Computed values

CdAs2 (cadmium diarsenide) (I4122, #98), ε_[110] = -2.25%, uniaxial / PET-OMat-S (machine-learned potential) / lowest zone-center optical phonon frequency (negative if imaginary) 46.18 cm-1
RhNaRb2F6 (Fm-3m, #225) / HSE06 / lowest zone-center optical phonon frequency (negative if imaginary) 73.02 cm-1
CuRuHf2 (Fm-3m, #225) / HSE06 / lowest zone-center optical phonon frequency (negative if imaginary) 121.1 cm-1
Zr3LuN4 (Pm-3m, #221) / PBEsol / lowest zone-center optical phonon frequency (negative if imaginary) 171.6 cm-1 / λ_e-ph 0.559 / mean free path l_e of conduction electrons at 300 K 7.231 nm
VPd2Au (P4/mmm), -1.5% uniaxial strain along [100] / HSE06 / lowest zone-center optical phonon frequency (negative if imaginary) 70.81 cm-1
ZnCuSrBa (R3m, #160) / PBEsol / lowest zone-center optical phonon frequency (negative if imaginary) 54.45 cm-1 / phonon-limited basal-plane resistivity at 300 K 27.27 μΩ·cm / phonon resistivity ρ_ph parallel to c at T = 300 K 37.26 μΩ·cm / λ_e-ph 0.330 / mean free path l_e of conduction electrons at 300 K 6.622 nm
AlNiFeTa (F-43m, #216) / PET-OMat-S (machine-learned potential) / lowest zone-center optical phonon frequency (negative if imaginary) 179.9 cm-1
L12 Co3Nb (Pm-3m, #221) / N12 / lowest zone-center optical phonon frequency (negative if imaginary) 181.3 cm-1
TiTa2N3 (P-62c, #190) / PET-OMat-S (machine-learned potential) / lowest zone-center optical phonon frequency (negative if imaginary) 156.3 cm-1
NbVPt8 (Cmmm) / PET-OMat-S (machine-learned potential) / lowest zone-center optical phonon frequency (negative if imaginary) 58.03 cm-1
In2CuAgTe4 (I-4, #82), under 4 GPa pressure / r2SCAN / lowest zone-center optical phonon frequency (negative if imaginary) 30.30 cm-1
Al3CuNi2 (Cmmm, #65), under 10 GPa pressure / HSE06 / lowest zone-center optical phonon frequency (negative if imaginary) 88.83 cm-1
O1-NiO2 (P-3m1), +1.2% shear strain between [1-100] and [0001] / r2SCAN+D3(BJ) / lowest zone-center optical phonon frequency (negative if imaginary) 532.2 cm-1
BaSrTe2O6 (R-3) / PBEsol / lowest zone-center optical phonon frequency (negative if imaginary) 71.02 cm-1 / mean clamped-ion dielectric constant 3.663 / directionally averaged long-wavelength refractive index 1.914 / extraordinary minus ordinary refractive index -0.195
Cd2RaSb2 (P-3m1, #164) / PBEsol / lowest zone-center optical phonon frequency (negative if imaginary) 37.21 cm-1
MoIr5 (Cmmm), at 8 GPa / PET-OMat-S (machine-learned potential) / lowest zone-center optical phonon frequency (negative if imaginary) 109.7 cm-1